Computed values

## Ti5MoC6 (C2/m), (010) surface, 13.7 Å film
WC results
density of states N(E) averaged over approximately E_F ± 0.2 eV: 0.349 states/eV per atom